{"compound": "wurtzite zinc oxide", "space_group": "P63mc", "system": "Rh_Zn center, total spin moment of 1 μB in the +2 charge state and 2 μB in the +1 charge state", "method": "HISS", "mass-weighted displacement ΔQ between charge states +2 and +1 [amu^½ Å]": 2.41, "largest atomic displacement between the +2 and +1 charge states [Å]": 0.24}
{"compound": "gas-phase bond fission of WS3 yielding WS2 + S", "method": "CCSD(T)//ωB97X-D3(BJ)", "remark": "not checked against measurements; some of this molecule's thresholds have a large triples correction; a ground state's spin is unsure", "BDE at 0 K [eV]": 4.82}